First-principles data

GGA-PBEsol gives thallium at the cadmium position (Tl<sub>Cd</sub>) in ordered Mg<sub>0.75</sub>Cd<sub>0.25</sub>S in #215 (1/8 substitution) (remark: doubtful: the moment doesn't fit the electron count, so bands are partly filled on this k-mesh) a total spin moment m<sub>s</sub> of the cell of 0.750 Bohr magnetons and a maximum site-projected spin moment of 0.155 Bohr magnetons.
GGA-PBEsol predicts that a neutral thallium interstitial (Tl<sub>i</sub>) in TlGdS<sub>2</sub> in #166 (simulation box of 28 atoms) has a total spin moment m<sub>s</sub> of the cell of 48 Bohr magnetons and a maximum site-projected spin moment of 6.864 Bohr magnetons.
TASK predicts that a neutral missing boron atom (v<sub>B</sub>) (site 1 of 2) in ordered In<sub>0.5</sub>Al<sub>0.5</sub>BN<sub>2</sub> in #6 (simulation box of 32 atoms) has a total spin moment m<sub>s</sub> of the cell of 3 Bohr magnetons and a maximum site-projected spin moment of 0.297 Bohr magnetons.
r²SCAN predicts that zinc at the gold position (Zn<sub>Au</sub>) in AuCs<sub>5</sub>O<sub>2</sub>Se in #123 (1/4 substitution) (remark: doubtful: the moment doesn't fit the electron count, so bands are partly filled on this k-mesh) has a total spin moment m<sub>s</sub> of the cell of 0.755 Bohr magnetons and a maximum site-projected spin moment of 0.011 Bohr magnetons.
r²SCAN predicts that cobalt at the aluminum position (Co<sub>Al</sub>) in copper aluminium ditelluride in #122 (1/8 substitution) has a total spin moment m<sub>s</sub> of the cell of 2.003 Bohr magnetons and a maximum site-projected spin moment of 2.175 Bohr magnetons.
MS0 gives a neutral missing cesium atom (v<sub>Cs</sub>) in AgLuCs<sub>2</sub>Cl<sub>6</sub> in #225 (simulation box of 40 atoms) a total spin moment m<sub>s</sub> of the cell of 0.999 Bohr magnetons and a maximum site-projected spin moment of 0.125 Bohr magnetons.
r²SCAN predicts that a neutral missing chlorine atom (v<sub>Cl</sub>) in caesium hexachloroantimonate in #148 (simulation box of 32 atoms) has a total spin moment m<sub>s</sub> of the cell of 1.001 Bohr magnetons and a maximum site-projected spin moment of 0.207 Bohr magnetons.
r²SCAN+D3(BJ)-ATM gives vanadium at the titanium position in potassium metatitanate in #63 (1/6 substitution) a total spin moment m<sub>s</sub> of the cell of 1 Bohr magnetons and a maximum site-projected spin moment of 0.754 Bohr magnetons.
DFT-LDA gives nickel at the rhodium position (Ni<sub>Rh</sub>) in a sheet of RhSbS<sub>3</sub> (1/8 substitution) (remark: doubtful: the moment doesn't fit the electron count, so bands are partly filled on this k-mesh) a total spin moment m<sub>s</sub> of the cell of 1.5 Bohr magnetons and a maximum site-projected spin moment of 0.930 Bohr magnetons.
HSE predicts that hafnium at the lanthanum position (Hf<sub>La</sub>) in IrLaH<sub>6</sub> in #166 (1/4 substitution) (remark: doubtful) has a total spin moment m<sub>s</sub> of the cell of 0.250 Bohr magnetons and a maximum site-projected spin moment of 0.124 Bohr magnetons.
GGA-PBEsol predicts that niobium at the strontium position (Nb<sub>Sr</sub>) in cubic perovskite strontium metasilicate (1/7 substitution) (remark: doubtful: the moment doesn't fit the electron count, so bands are partly filled on this k-mesh) has a total spin moment m<sub>s</sub> of the cell of 2.594 Bohr magnetons and a maximum site-projected spin moment of 1.753 Bohr magnetons.
GGA-PBEsol gives a neutral missing platinum atom (v<sub>Pt</sub>) (next to 3 Ni and 9 Pt) in NiPt<sub>3</sub> in #187 (simulation box of 36 atoms) (remark: doubtful) a total spin moment m<sub>s</sub> of the cell of 13.92 Bohr magnetons.
r²SCAN+D3(BJ)-ATM predicts that Te substituting for I in RbSr2O6I in R-3 (1 in 4) has a total spin moment m<sub>s</sub> of the cell of 0.994 Bohr magnetons and a maximum site-projected spin moment of 0.154 Bohr magnetons.
HSE predicts that Pt substituting for Pd in VPd3 in P63/mmc (1 in 18) has a total spin moment m<sub>s</sub> of the cell of 12.16 Bohr magnetons.
GGA-PBEsol gives a neutral missing arsenic atom (v<sub>As</sub>) in B<sub>2</sub>PAs in #8 (in-plane biaxial strain of +1.2%, (10-10) orientation (pseudocubic {211}), 36-atom simulation cell) a total spin moment m<sub>s</sub> of the cell of 0.990 Bohr magnetons and a maximum site-projected spin moment of 0.089 Bohr magnetons.
r²SCAN+D3(BJ)-ATM predicts that ruthenium at the tantalum position (Ru<sub>Ta</sub>) (6-fold site) in LiSrHTa<sub>2</sub>O<sub>7</sub> in #40 (12.5% Ru-doped) has a total spin moment m<sub>s</sub> of the cell of 3 Bohr magnetons.
mBEEF predicts that Mo substituting for W in Ba2MnWO6 in I4/mmm (1 in 4) (remark: not the ground state) has a total spin moment m<sub>s</sub> of the cell of 20 Bohr magnetons and a maximum site-projected spin moment of 4.478 Bohr magnetons.
GGA-PBEsol predicts that a neutral missing potassium atom (v<sub>K</sub>) (7-fold site) in CuK<sub>2</sub>Br<sub>3</sub> in #62 (simulation box of 48 atoms) has a total spin moment m<sub>s</sub> of the cell of 1 Bohr magnetons and a maximum site-projected spin moment of 0.110 Bohr magnetons.
r²SCAN gives a neutral Rh-on-Nb antisite in NbRhNi4 in F-43m (24-atom cell) (remark: doubtful: two programs disagree under PBEsol) a total spin moment m<sub>s</sub> of the cell of 9.917 Bohr magnetons.
r²SCAN predicts that Pd substituting for Lu in LuVO4 in C2/c (1 in 4) has a total spin moment m<sub>s</sub> of the cell of 1 Bohr magnetons and a maximum site-projected spin moment of 0.585 Bohr magnetons.
r²SCAN+D3(BJ) predicts that phosphorus at the sulfur position (P<sub>S</sub>) in Sn<sub>3</sub>HfS<sub>2</sub>Se<sub>6</sub> in #10 (1/4 substitution) has a total spin moment m<sub>s</sub> of the cell of 0.927 Bohr magnetons and a maximum site-projected spin moment of 0.435 Bohr magnetons.
DFT-LDA predicts that bismuth at the calcium position (Bi<sub>Ca</sub>) (site 1 of 3) in breyite (monocalcium silicate) (1/6 substitution) has a total spin moment m<sub>s</sub> of the cell of 1 Bohr magnetons and a maximum site-projected spin moment of 0.588 Bohr magnetons.
HSE predicts that carbon at the nitrogen position (C<sub>N</sub>) (site 2 of 4) in ordered Ga<sub>1.25</sub>Al<sub>0.75</sub>NP in #160 (1/12 substitution) (remark: doubtful) has a total spin moment m<sub>s</sub> of the cell of 0.000 Bohr magnetons and a maximum site-projected spin moment of 0.097 Bohr magnetons.
mBJ predicts that arsenic at the selenium position (As<sub>Se</sub>) (site 1 of 2) in Mg<sub>3</sub>Se<sub>2</sub>Te in #9 (1/16 substitution) has a total spin moment m<sub>s</sub> of the cell of 1 Bohr magnetons and a maximum site-projected spin moment of 0.354 Bohr magnetons.